Calculated properties

Task: estimate the r²SCAN result for Y2ZnB2 (space group Cmmm, orthorhombic).
Answer: wavelength at the reflectance minimum 670 nm and reflectivity at the dip wavelength 39 %

Q: What does r²SCAN give for Ba2Ni2Cu (space group Immm, orthorhombic)?
A: The wavelength at the reflectance minimum is 430 nm and the reflectivity at the dip wavelength is 48 %.

Task: estimate the r²SCAN result for YNiRhGe2 (space group P4/nmm, tetragonal).
Answer: wavelength at the reflectance minimum 580 nm and reflectivity at the dip wavelength 46 %

Q: What does r²SCAN give for Sr2CaAg2Al7 (space group R-3m)?
A: The wavelength at the reflectance minimum is 400 nm and the reflectivity at the dip wavelength is 54 %.

Q: What does r²SCAN give for LuNi2B2C (space group I4/mmm)?
A: The wavelength at the reflectance minimum is 490 nm and the reflectivity at the dip wavelength is 46 %.

Task: estimate the r2SCAN+rVV10 result for Y4NiTe2Se (space group P2/m, monoclinic).
Answer: wavelength at the reflectance minimum 690 nm and reflectivity at the dip wavelength 26 %

Q: What does r²SCAN give for Ho6Zn23 (space group Fm-3m, cubic)?
A: The wavelength at the reflectance minimum is 480 nm and the reflectivity at the dip wavelength is 56 %.

Task: estimate the r²SCAN result for Sr4Al5 (space group P6_3/mmc, hexagonal).
Answer: wavelength at the reflectance minimum 420 nm and reflectivity at the dip wavelength 47 %

Task: estimate the r²SCAN result for Sr2AgZnN (space group P2_1/m, monoclinic).
Answer: wavelength at the reflectance minimum 600 nm and reflectivity at the dip wavelength 30 %

Q: What does r²SCAN give for Hf2Ni3CuIn2 (space group P3m1, trigonal)?
A: The wavelength at the reflectance minimum is 690 nm and the reflectivity at the dip wavelength is 38 %.

Q: What does r²SCAN give for Ca2MgPt4Ge3 (space group P-4m2, tetragonal)?
A: The wavelength at the reflectance minimum is 400 nm and the reflectivity at the dip wavelength is 34 %.

Task: estimate the r²SCAN result for La2Ni7Al12 (space group P-6, hexagonal).
Answer: wavelength at the reflectance minimum 560 nm and reflectivity at the dip wavelength 50 %

Q: What does r²SCAN give for Sc6GeAs5 (space group C2/m, monoclinic)?
A: The wavelength at the reflectance minimum is 620 nm and the reflectivity at the dip wavelength is 37 %.

Q: What does r²SCAN give for TiTaRhAu (space group P4mm)?
A: The wavelength at the reflectance minimum is 620 nm and the reflectivity at the dip wavelength is 51 %.

Q: What does r²SCAN give for cubic CoSe2?
A: The wavelength at the reflectance minimum is 400 nm and the reflectivity at the dip wavelength is 36 %.

Task: estimate the r²SCAN result for Ca3MgGa (space group Pm-3m).
Answer: wavelength at the reflectance minimum 500 nm and reflectivity at the dip wavelength 39 %

Q: What does r²SCAN give for CeRh3 (space group Pm-3m, cubic)?
A: The wavelength at the reflectance minimum is 500 nm and the reflectivity at the dip wavelength is 39 %.

Task: estimate the r²SCAN result for CaThH4 (space group P4/mmm, tetragonal).
Answer: wavelength at the reflectance minimum 400 nm and reflectivity at the dip wavelength 9 %

Task: estimate the r²SCAN result for Sc3Cu2Zn3 (space group P-62m, hexagonal).
Answer: wavelength at the reflectance minimum 600 nm and reflectivity at the dip wavelength 55 %

Q: What does r²SCAN give for ZrSnS2 (space group P6_3/mmc, hexagonal)?
A: The wavelength at the reflectance minimum is 520 nm and the reflectivity at the dip wavelength is 32 %.

Task: estimate the r²SCAN result for VRhPt2 (space group P4/mmm).
Answer: wavelength at the reflectance minimum 400 nm and reflectivity at the dip wavelength 64 %

Q: What does r²SCAN give for YAuAl4 (space group Cmcm, orthorhombic)?
A: The wavelength at the reflectance minimum is 720 nm and the reflectivity at the dip wavelength is 59 %.

Task: estimate the r²SCAN result for LaY4Ag5 (space group P4/mmm, tetragonal).
Answer: wavelength at the reflectance minimum 520 nm and reflectivity at the dip wavelength 37 %

Q: What does r²SCAN give for CaMg2Al2 (space group I4/mmm, tetragonal)?
A: The wavelength at the reflectance minimum is 520 nm and the reflectivity at the dip wavelength is 51 %.